## TaF3 (Pm-3m, #221)
r²SCAN+rVV10 results
energy of formation: -2.70 eV per atom

## AcCrS3 (Pnma)
HSE06 results
energy of formation: -1.74 eV per atom

## Y3Zn2Al2Ge4As (R3m, #160)
r2SCAN results
energy of formation: -0.73 eV per atom

## LaSbSiO6 (P2_1/m, #11)
HSE06 results
energy of formation: -2.50 eV per atom

## Ta3WO (P4/mmm, #123)
r2SCAN results
energy of formation: -0.65 eV per atom

## SrMg5 (P6/mmm, #191)
r2SCAN results
energy of formation: -0.05 eV per atom

## W5Al3 (P-4m2, #115)
r2SCAN results
energy of formation: 0.04 eV per atom

## ZrTa2O7 (C2)
r2SCAN results
energy of formation: -3.27 eV per atom

## Li2PbSiTe4 (I-42m, #121)
HSE06+D3 results
energy of formation: -0.56 eV per atom

## 3R-CuAlO2
r²SCAN+U results
energy of formation: -2.38 eV per atom

## BiGeSbO6 (P312, #149)
vdW-DF-cx results
energy of formation: -1.56 eV per atom

## Bi4Sc2In6Ga4O21 (Cm, #8)
r2SCAN results
energy of formation: -1.93 eV per atom

## Sr(NO3)2 (Pa-3, #205)
HSE06 results
energy of formation: -1.09 eV per atom
observed: formation enthalpy -233.8 kcal/mol (298 K)

## Si26C27P (F-43m, #216)
r2SCAN results
energy of formation: -0.27 eV per atom

## Fe2Ni (Cmcm, #63)
r2SCAN results
energy of formation: -0.04 eV per atom

## Sc6WO12 (R-3)
HSE06 results
energy of formation: -3.41 eV per atom
observed: formation enthalpy -6577.2 kJ/mol

## Ta2Co13Ni8B6 (Fm-3m, #225)
r2SCAN results
energy of formation: -0.26 eV per atom

## BaAgP (P6_3/mmc, #194)
r²SCAN+rVV10 results
energy of formation: -0.89 eV per atom

## PdSi2O5 (Pnma, #62)
HSE06 results
energy of formation: -2.26 eV per atom

## PtVO4 (P-42_1m, #113)
r²SCAN+U results
energy of formation: -1.63 eV per atom

## MgZr7O15 (P-1)
r2SCAN results
energy of formation: -3.62 eV per atom

## NaAgGa2Te4 (I-42m)
r²SCAN+rVV10 results
energy of formation: -0.43 eV per atom

## Cu2GeO3 (C2/c, #15)
HSE06 results
energy of formation: -1.02 eV per atom

## Hf6C3N4 (R3, #146)
r2SCAN results
energy of formation: -1.36 eV per atom

## Cs12Cu5V6O24 (C2/m, #12)
r²SCAN+U results
energy of formation: -2.06 eV per atom

## K6MgAu8 (Immm, #71)
r²SCAN+rVV10 results
energy of formation: -0.30 eV per atom

## K2Au3S2I (R-3m)
r2SCAN results
energy of formation: -0.78 eV per atom

## Ba2Sr2LaAl3Ta2O15 (R-3m, #166)
r2SCAN results
energy of formation: -3.37 eV per atom

## Mg3Te2Se2 (P2_1/c, #14)
HSEsol results
energy of formation: -1.05 eV per atom

## InAlSb2 (Pna2_1, #33)
r²SCAN+rVV10 results
energy of formation: -0.21 eV per atom

## VIrGe (F-43m, #216)
r2SCAN results
energy of formation: -0.56 eV per atom

## Cs2SnSi3As6 (C2/c, #15)
r2SCAN results
energy of formation: -0.34 eV per atom